| formula | space group | method | result | lab value |
|---|---|---|---|---|
| C8H8EuNO9 | P-1 | r2SCAN+rVV10 | band gap pressure coefficient 37.5 meV/GPa; calculated dE_g/d ln V -0.90 eV; calculated volume deformation potential of the minimum direct band gap -1.09 eV; d ln M/d ln V 0.12; incompressibility K 24.1 GPa | - |
| Sr6Te3Se2S | C2/m | r2SCAN+rVV10 | band gap pressure coefficient -62.8 meV/GPa; calculated dE_g/d ln V 2.64 eV; calculated volume deformation potential of the minimum direct band gap 2.44 eV; incompressibility K 42.1 GPa | - |
| MgGa2SnAs4 | No. 121 | r2SCAN+rVV10 | band gap pressure coefficient 87.1 meV/GPa; calculated dE_g/d ln V -5.56 eV; calculated volume deformation potential of the minimum direct band gap -5.56 eV; incompressibility K 63.8 GPa | - |
| C8H6EuNO8 | No. 2 | r2SCAN+rVV10 | band gap pressure coefficient 18.1 meV/GPa; calculated dE_g/d ln V -0.20 eV; calculated volume deformation potential of the minimum direct band gap -0.17 eV; d ln M/d ln V 0.01; incompressibility K 10.8 GPa | - |
| Rb2PbThSe4 | P2/m | r2SCAN+rVV10 | band gap pressure coefficient -98.7 meV/GPa; calculated dE_g/d ln V 3.57 eV; calculated volume deformation potential of the minimum direct band gap 2.59 eV; incompressibility K 36.2 GPa | - |
| chiolite-type Na5Cr3F14 | - | r2SCAN+U | band gap pressure coefficient 26.1 meV/GPa; calculated dE_g/d ln V -1.24 eV; calculated volume deformation potential of the minimum direct band gap -1.25 eV; d ln M/d ln V 0.02; incompressibility K 47.6 GPa | - |
| AgBi5Te8 | No. 216 | r2SCAN+rVV10 | band gap pressure coefficient -14.0 meV/GPa; calculated dE_g/d ln V 0.59 eV; calculated volume deformation potential of the minimum direct band gap 0.27 eV; incompressibility K 42.4 GPa | - |
| BaAuSbTe3 | No. 11 | r2SCAN+rVV10 | band gap pressure coefficient 56.2 meV/GPa; calculated dE_g/d ln V -1.92 eV; calculated volume deformation potential of the minimum direct band gap -2.78 eV; incompressibility K 34.2 GPa | - |
| In3ZrF7 | No. 1 | r2SCAN+rVV10 | band gap pressure coefficient -191 meV/GPa; calculated dE_g/d ln V 4.00 eV; calculated volume deformation potential of the minimum direct band gap 3.91 eV; incompressibility K 21.0 GPa | - |
| Sr2SeS | No. 166 | r2SCAN+rVV10 | band gap pressure coefficient -43.2 meV/GPa; calculated dE_g/d ln V 2.17 eV; calculated volume deformation potential of the minimum direct band gap 1.89 eV; incompressibility K 50.3 GPa | - |
| C8H4N2O2 | P21/c | r2SCAN+rVV10 | band gap pressure coefficient -205 meV/GPa; calculated dE_g/d ln V 3.07 eV; calculated volume deformation potential of the minimum direct band gap 1.59 eV; incompressibility K 15.0 GPa | - |
| Ag2NiCrF7 weberite | - | r2SCAN+U | band gap pressure coefficient -13.9 meV/GPa; calculated dE_g/d ln V 1.22 eV; calculated volume deformation potential of the minimum direct band gap 1.22 eV; d ln M/d ln V 0.05; incompressibility K 87.1 GPa | - |
| C8H10CuNS | No. 146 | r2SCAN+rVV10 | band gap pressure coefficient -85.2 meV/GPa; calculated dE_g/d ln V 1.02 eV; calculated volume deformation potential of the minimum direct band gap 0.63 eV; incompressibility K 12.0 GPa | - |
| NH4CdCl3 | No. 62 | r2SCAN+rVV10 | band gap pressure coefficient 48.5 meV/GPa; calculated dE_g/d ln V -1.23 eV; calculated volume deformation potential of the minimum direct band gap -1.61 eV; incompressibility K 25.4 GPa | - |
| CuNiF5 | No. 71 | r2SCAN+U | band gap pressure coefficient 16.4 meV/GPa; calculated dE_g/d ln V -1.81 eV; calculated volume deformation potential of the minimum direct band gap -2.11 eV; d ln M/d ln V 0.14; incompressibility K 110 GPa | - |
| CaLu2O4 | No. 63 | r2SCAN | band gap pressure coefficient -24.3 meV/GPa; calculated dE_g/d ln V 3.45 eV; calculated volume deformation potential of the minimum direct band gap 3.13 eV; incompressibility K 142 GPa | - |
| Sc2O2S | No. 194 | r2SCAN | band gap pressure coefficient 15.4 meV/GPa; calculated dE_g/d ln V -2.32 eV; calculated volume deformation potential of the minimum direct band gap -1.82 eV; incompressibility K 151 GPa | - |
| ThZr2F12 | C2/m | r2SCAN | band gap pressure coefficient 47.1 meV/GPa; calculated dE_g/d ln V -5.04 eV; incompressibility K 107 GPa | - |
| Ruddlesden-Popper SrLa2Al2O7 | I4/mmm | r2SCAN | band gap pressure coefficient -5.0 meV/GPa; calculated dE_g/d ln V 0.87 eV; calculated volume deformation potential of the minimum direct band gap 1.90 eV; incompressibility K 176 GPa | bulk modulus = 137 GPa |
| C8H8BF2LiN2O4 | P21/m | r2SCAN+rVV10 | band gap pressure coefficient -30.8 meV/GPa; calculated dE_g/d ln V 0.49 eV; calculated volume deformation potential of the minimum direct band gap 0.64 eV; incompressibility K 16.1 GPa | - |
| BiSnMoO6 | No. 102 | r2SCAN+U | band gap pressure coefficient -42.0 meV/GPa; calculated dE_g/d ln V 7.26 eV; d ln M/d ln V 0.30; incompressibility K 173 GPa | - |
| VMo2Se2S4 | No. 156 | r2SCAN+rVV10 | band gap pressure coefficient -78.5 meV/GPa; calculated dE_g/d ln V 2.70 eV; calculated volume deformation potential of the minimum direct band gap -0.89 eV; d ln M/d ln V 0.38; incompressibility K 34.4 GPa | - |
| RbRh5S8 | No. 12 | r2SCAN | band gap pressure coefficient -43.1 meV/GPa; calculated dE_g/d ln V 3.06 eV; calculated volume deformation potential of the minimum direct band gap 0.87 eV; incompressibility K 71.1 GPa | - |
| Eu2SiO3Cl2 | No. 87 | r2SCAN | band gap pressure coefficient -13.5 meV/GPa; calculated dE_g/d ln V 0.85 eV; calculated volume deformation potential of the minimum direct band gap 0.84 eV; d ln M/d ln V 0.01; incompressibility K 62.9 GPa | - |